First-principles data

MN15-L run on monoclinic Cd2HgSeTe2 in Cm finished: mh* (harmonic average over directions) = 0.123 m_e
r²SCAN+D3(BJ)-ATM run on tetragonal SrTiN2 in I-42d finished: mh* (harmonic average over directions) = 1.286 m_e, maximum zone-centre phonon frequency ω_max of the modelled cell = 836.8 cm⁻¹
PBEsol run on orthorhombic CsLi2P in Pmmn (remark: doubtful) finished: mh* (harmonic average over directions) = 0.525 m_e
rSCAN run on trigonal SnGe2STe2 in P3m1 finished: mh* (harmonic average over directions) = 0.236 m_e
GLLB-SC run on MgZnHg2S4 in I-42m finished: mh* (harmonic average over directions) = 0.386 m_e
HISS run on BaAgBiS3 in P21/m (remark: doubtful) finished: mh* (harmonic average over directions) = 1.426 m_e
r²SCAN run on cubic Mg2RuH6 in Fm-3m (remark: doubtful) finished: mh* (harmonic average over directions) = 6.905 m_e
PBEsol run on monoclinic Cd2MgSeTe2 in C2 finished: mh* (harmonic average over directions) = 0.424 m_e, shear modulus (VRH average) = 18.68 GPa, Young's modulus E in the Hill approximation = 49.62 GPa, Poisson's ratio from the Hill-averaged bulk and shear moduli = 0.328, longitudinal wave velocity of the polycrystalline aggregate = 3.497 km/s
PBEsol run on tetragonal KSr2AsO in P4/mmm finished: mh* (harmonic average over directions) = 0.272 m_e, shear modulus (VRH average) = 34.14 GPa, Young's modulus E in the Hill approximation = 82.85 GPa, single-crystal elastic constant C11 = 102.4 GPa, single-crystal elastic constant C12 = 35.23 GPa
PBEsol+U+SOC run on tetragonal Cu2CaSiSe4 in I-42m finished: mh* (harmonic average over directions) = 0.638 m_e
HISS run on AlNbO4 in P2/c (remark: doubtful) finished: mh* (harmonic average over directions) = 1.177 m_e
r²SCAN run on TiOsIrAl in F-43m finished: mh* (harmonic average over directions) = 0.219 m_e
r²SCAN run on Mg2Zn5Te7 in R3m finished: mh* (harmonic average over directions) = 0.334 m_e
r²SCAN+D4 run on orthorhombic Ga3Al2AsSb4 in Imm2 finished: mh* (harmonic average over directions) = 0.119 m_e
r²SCAN run on orthorhombic CsTlInNbTe4 in I222 (remark: doubtful) finished: mh* (harmonic average over directions) = 0.565 m_e
PBEsol run on cubic Na3AgI3Br in Pm-3m (remark: doubtful) finished: mh* (harmonic average over directions) = 0.428 m_e
PBEsol run on trigonal Cd7HgTe8 in P3m1 finished: mh* (harmonic average over directions) = 0.126 m_e, shear modulus (VRH average) = 13.69 GPa, Young's modulus E in the Hill approximation = 36.97 GPa, single-crystal elastic constant C11 = 60.66 GPa, single-crystal elastic constant C12 = 34.29 GPa
SCAN run on tetragonal AgCuAl2Te4 in I-42m finished: mh* (harmonic average over directions) = 0.251 m_e
LDA (VWN) run on rocksalt strontia in Fm-3m, pressurized to 4 GPa (remark: doubtful) finished: mh* (harmonic average over directions) = 0.801 m_e
AM05 run on Ba3CaSbTe2Cl in Immm finished: mh* (harmonic average over directions) = 0.356 m_e
PBEsol run on MgZn3STe3 in R3m finished: mh* (harmonic average over directions) = 0.248 m_e, shear modulus (VRH average) = 21.19 GPa, Young's modulus E in the Hill approximation = 55.73 GPa, single-crystal elastic constant C11 = 80.21 GPa, single-crystal elastic constant C12 = 32.16 GPa
AK13 run on trigonal Hf3Si5C8 in P3m1 finished: mh* (harmonic average over directions) = 0.552 m_e
vdW-DF run on trigonal CsK2I3 in P-3m1 finished: mh* (harmonic average over directions) = 1.246 m_e
rVV10 run on monoclinic CaGe3S4 in Pm finished: mh* (harmonic average over directions) = 0.241 m_e, shear modulus (VRH average) = 23.26 GPa, Young's modulus E in the Hill approximation = 59.48 GPa, Poisson's ratio from the Hill-averaged bulk and shear moduli = 0.278, longitudinal wave velocity of the polycrystalline aggregate = 4.607 km/s